{"compound": "rock-salt HfC", "space_group": "Fm-3m", "system": "(001) surface, 7.0 Å film", "method": "DFT-PBE", "⟨d_NN⟩ [Å]": 2.278, "extent of the slab's atomic coordinates along the surface normal [Å]": 4.634, "separation of the closest pair of atoms [Å]": 2.238}
{"compound": "monoclinic Al₅P₃Sb₂", "space_group": "No. 8", "method": "PET-MAD-S 1.6 (machine-learned potential)", "E_f [eV atom⁻¹]": -0.5}
{"compound": "monoclinic NiWO₄ (nickel(II) tungstate)", "space_group": "No. 13", "system": "(001) facet, 9.8 Å film", "method": "PBEsol+U", "remark": "not the ground state; doubtful: it includes the strain energy of another functional's geometry", "surface energy [J m-2]": 1.5}
{"compound": "trigonal In₂AlAsSb₂", "space_group": "No. 156", "system": "substitutional selenium impurity at the antimony site (Se_Sb) (next to 1 Al and 3 In), 1 in 8", "method": "DFT-PBEsol", "remark": "doubtful", "density of states within about 0.4 eV of the Fermi energy [states/eV per atom]": 0.145}
{"compound": "rhombohedral GeSb₂Te₄ (GST-124)", "space_group": "No. 160", "system": "sheet, 1 layer", "method": "rev-vdW-DF2", "remark": "doubtful", "ionization potential [eV]": 5.3}
{"compound": "Sn2Si3C2Ge3", "space_group": "P1", "method": "DFT-PBE", "lattice constant a [Å]": 3.729, "b-axis lattice constant [Å]": 5.437, "lattice parameter c [Å]": 9.999}
{"compound": "monoclinic HfZrO₄ (hafnium zirconate)", "space_group": "No. 7", "system": "neutral copper interstitial (Cuᵢ), 24-atom cell", "method": "revPBE", "calculated max. energy gap near E_F [eV]": 2.737, "calculated HOMO-LUMO gap [eV]": 0.000}
{"compound": "cubic Ba₂ZrTiO₆", "space_group": "No. 225", "method": "rigid-ion Morse (force field)", "shear modulus (VRH average) [GPa]": 89.40, "E_VRH [GPa]": 228.1, "mixing energy relative to BaZrO₃ and BaTiO₃ in the Pm3̄m structure [meV atom⁻¹]": -9.633, "Poisson's ratio (Hill)": 0.276, "longitudinal wave speed c_L in a polycrystal [km/s]": 6.840, "transverse wave speed c_T in a polycrystalline solid [km/s]": 3.805}